{"compound": "Ti₃W₂Zn intermetallic", "space_group": "P4/mmm", "system": "(110) surface, 6.7 Å thick film", "method": "HSEsol", "density of states within about 0.2 eV of the Fermi level [states/eV per atom]": 0.808}
{"compound": "HfRuPdGa intermetallic", "space_group": "I-4m2", "system": "(100) surface, 4.2 Å thick film", "method": "r²SCAN", "density of states within about 0.2 eV of the Fermi level [states/eV per atom]": 0.609}